DFT results

With HSE06, we obtain for the neutral point defect Sn$_\text{Pd}$ in Pd1 Sn3 Sr1 (I4mm) (25-atom cell) an average DOS within approximately ±0.4 eV of the Fermi level of 0.287 states/eV per atom.
Calculations on the point defect Ru$_\text{Sn}$ (10-fold site) in Pt2 Sn3 (P6$_{3}$/mmc) (5.56% Ru) with PBEsol yield an average DOS within approximately ±0.4 eV of the Fermi level of 0.427 states/eV per atom.
Calculations on Ca2 La2 Ru1 (P4/mmm) with r²SCAN+SOC yield an average DOS within approximately ±0.4 eV of the Fermi level of 0.907 states/eV per atom.
With r²SCAN, we obtain for Cu substituting for Rh in HfRhCoIn (I-4m2) (1 in 8) an average DOS within approximately ±0.4 eV of the Fermi level of 0.323 states/eV per atom, a near-E$_{F}$ spin polarization of 0.31 %, a total spin moment m$_{s}$ of the cell of 0.287 μ_B and a highest spin magnetic moment among all atomic sites of 1.551 μ_B.
Calculations on a neutral Ti vacancy in HfTi2AlN (Cmcm) (30-atom cell) with r²SCAN yield an average DOS within approximately ±0.4 eV of the Fermi level of 0.567 states/eV per atom.
With LDA, we obtain for the neutral point defect Sr$_\text{Pt}$ in Ir1 Pt1 Sr6 (P-31c) (32-atom cell) an average DOS within approximately ±0.4 eV of the Fermi level of 0.585 states/eV per atom.
With r²SCAN+SOC, we obtain for the neutral point defect V$_\text{Pt}$ in Cu9 Pd2 Pt1 (P4/mmm) (48-atom cell) an average DOS within approximately ±0.4 eV of the Fermi level of 0.365 states/eV per atom.
With SG4, we obtain for the point defect Pt$_\text{Pd}$ (next to 8 Ag and 4 Pd) in Ag5 Pd4 (C2/m) (1 in 16) an average DOS within approximately ±0.4 eV of the Fermi level of 0.543 states/eV per atom.
With PBEsol, we obtain for the point defect W$_\text{Ti}$ in ordered Zr$_{0.2}$Ti$_{0.8}$ (C2/m) (1 in 24) an average DOS within approximately ±0.4 eV of the Fermi level of 1.523 states/eV per atom.
With r²SCAN, we obtain for the neutral point defect Ge$_\text{Au}$ (next to 1 Au and 2 Ge) in Au3 Ba2 Ge1 (Pmm2) (24-atom cell) an average DOS within approximately ±0.4 eV of the Fermi level of 0.485 states/eV per atom.
Calculations on the neutral point defect Vac$_\text{Co}$ (next to 11 Co and 1 V) in Co8 V1 (I4/mmm) (27-atom cell) with r²SCAN+rVV10 (remark: doubtful) yield an average DOS within approximately ±0.4 eV of the Fermi level of 0.787 states/eV per atom, a near-E$_{F}$ spin polarization of -59.25 %, a total spin moment m$_{s}$ of the cell of 33.42 μ_B and a highest spin magnetic moment among all atomic sites of 1.826 μ_B.
With r²SCAN, we obtain for the point defect Bi$_\text{Cu}$ in Ba2 Cu1 O3 (Immm) (20% Bi) (remark: doubtful: the cells may differ in a second way, such as a distortion that only some of them made, so their differences needn't come from the stated change) an average DOS within approximately ±0.4 eV of the Fermi level of 0.186 states/eV per atom.
Calculations on a vanadium atom occupying a zirconium lattice site (12-fold site) in Te4 Zr5 (I4/m) (1 in 15) with LDA yield an average DOS within approximately ±0.4 eV of the Fermi level of 0.646 states/eV per atom.
Calculations on a neutral H interstitial in Hf2ZrPd9 (P4/mmm) (24-atom cell) with LDA (VWN) (remark: doubtful: the average over energy may be far from the value at the Fermi level itself, and can even change the other way) yield an average DOS within approximately ±0.4 eV of the Fermi level of 0.331 states/eV per atom.
Calculations on the neutral point defect C$_\text{Si}$ (next to 1 C) in C1 Ge1 Si4 (Imm2) (30-atom cell) with rev-vdW-DF2 yield an average DOS within approximately ±0.4 eV of the Fermi level of 0.026 states/eV per atom.
Calculations on ordered Pt$_{2}$Al$_{1.5}$In$_{1.5}$ (Cm) with HISS yield an average DOS within approximately ±0.4 eV of the Fermi level of 0.160 states/eV per atom.
Calculations on F2 Rb1 (I4/mmm) with HSE06 (remark: doubtful: the average over energy may be far from the value at the Fermi level itself, and can even change the other way) yield an average DOS within approximately ±0.4 eV of the Fermi level of 0.834 states/eV per atom.
Calculations on the point defect Mn$_\text{Co}$ in C2 Ca2 Co1 N2 (C2/c) (1 in 4) with LDA yield an average DOS within approximately ±0.4 eV of the Fermi level of 0.259 states/eV per atom, a total spin moment m$_{s}$ of the cell of 0.000 μ_B and a highest spin magnetic moment among all atomic sites of 0.000 μ_B.
With vdW-DF-cx, we obtain for Bi1 Mn1 P3 Ru1 (Pm) an average DOS within approximately ±0.4 eV of the Fermi level of 0.517 states/eV per atom.
Calculations on the point defect Ag$_\text{Rh}$ in skutterudite rhodium triphosphide (1 in 8) with PBEsol yield an average DOS within approximately ±0.4 eV of the Fermi level of 0.189 states/eV per atom.
With LDA, we obtain for alpha-Ti (P63/mmc) an average DOS within approximately ±0.4 eV of the Fermi level of 1.367 states/eV per atom.
With r²SCAN-L, we obtain for niobium(II) oxide (Pm-3m) an average DOS within approximately ±0.4 eV of the Fermi level of 0.396 states/eV per atom.
With rev-vdW-DF2, we obtain for Ca2 Ga1 Pt4 Si3 (C222) an average DOS within approximately ±0.4 eV of the Fermi level of 0.489 states/eV per atom.
Calculations on the neutral point defect Pt$_\text{Ga}$ in Ga3 Ge2 Pt1 Sr3 (P31m) (27-atom cell) with r²SCAN yield an average DOS within approximately ±0.4 eV of the Fermi level of 0.422 states/eV per atom.
With BEEF-vdW, we obtain for Ag1 Li1 Sc4 Zn2 (C2/m) an average DOS within approximately ±0.4 eV of the Fermi level of 1.069 states/eV per atom.
Calculations on the neutral point defect V$_\text{Pd}$ (site 5 of 5) in Au1 Pd14 Zr1 (P4/mmm) (32-atom cell) with PBEsol yield an average DOS within approximately ±0.4 eV of the Fermi level of 1.204 states/eV per atom.
With r²SCAN, we obtain for Fe substituting for Ga in Mn3GaN (Pm-3m) (1 in 7) an average DOS within approximately ±0.4 eV of the Fermi level of 0.648 states/eV per atom, a near-E$_{F}$ spin polarization of -26.35 %, a total spin moment m$_{s}$ of the cell of 62.64 μ_B and a highest spin magnetic moment among all atomic sites of 2.946 μ_B.
With rMS-RPBEl, we obtain for the point defect Lu$_\text{Y}$ (6-fold site) in I12 Ru1 Y7 (R-3) (1 in 14) an average DOS within approximately ±0.4 eV of the Fermi level of 0.408 states/eV per atom, a near-E$_{F}$ spin polarization of -17.72 %, a total spin moment m$_{s}$ of the cell of 1.981 μ_B and a highest spin magnetic moment among all atomic sites of 0.094 μ_B.
Calculations on the point defect Pb$_\text{Pt}$ in 1T-platinum(IV) selenide (1 in 9) with HSE06+D3(BJ) yield an average DOS within approximately ±0.4 eV of the Fermi level of 0.042 states/eV per atom.
Calculations on a neutral Mg vacancy (4-fold site) in MgV2O4 (R3m) (28-atom cell) with PBEsol yield an average DOS within approximately ±0.4 eV of the Fermi level of 0.593 states/eV per atom, a near-E$_{F}$ spin polarization of 81.08 %, a total spin moment m$_{s}$ of the cell of 13.98 μ_B and a highest spin magnetic moment among all atomic sites of 1.534 μ_B.
With r²SCAN, we obtain for Hg substituting for Zn (site 3 of 3) in Zn7Al (P-6m2) (1 in 21) an average DOS within approximately ±0.4 eV of the Fermi level of 0.201 states/eV per atom.
With r²SCAN+SOC, we obtain for Ag5 Mg1 Zn2 (I4/mcm) an average DOS within approximately ±0.4 eV of the Fermi level of 0.259 states/eV per atom.